DFT results

alpha-Al2O3 [R-3c], Ge on Al's site next to Zr on Al's site, charge +1, spin 1/2, about C3 symmetry, nucleus: Zr with 6 O at 2.04 to 2.08 Å, part of the defect, 2.74 Å from the atom with the most spin / r2SCAN on HSE06 geometries (remark: this charge is never the stable one; the isotropic part is numerically unsure by about 3 MHz; the isotropic part lacks core polarization; in a test radical the isotropic part was over 25% off the all-electron value) / a_iso(⁹¹Zr): 13.0 MHz